Task: estimate the PBEsol ΔSCF on HSE06 geometries result for a C atom (bonded to 1 C at 1.58 Å and 3 Si at 1.91 to 1.95 Å; 1.7 Å from the defect's centre; 3.2 Å into the 4H-SiC from the interface at the C face (000-1) of 4H-SiC) at a Si vacancy (charge +1; spin moment 1 μB; 3.8 Å into the 4H-SiC from the interface at the C face (000-1) of 4H-SiC) in a stack of SiO₂/4H-SiC (polar faces) (remark: atoms' shifts narrowly missed their lab check; one small model of the interface; atoms move off their sites).
Answer: initial-state C 1s binding energy shift relative to the same atom in the defect-free structure 1.15 eV and ΔEB^final(C 1s), screening term only, vs. the same atom without the defect -0.10 eV